Compound  Theory  Shortest Al–Ni bond length between adsorbate and surface [Å]  d_min(Al_ads-Al_surf) [Å]  Shortest Cl–Al bond length between adsorbate and surface [Å]  Shortest H–Ni bond length between adsorbate and surface [Å]  Al–C bond length in the adsorbate [Å]  C–H bond length in the adsorbate [Å]
AlH(CH3)Cl adsorbed on Al/Ni-terminated NiAl(110)  rev-vdW-DF2  2.46  2.85  2.49  1.56  1.96  1.10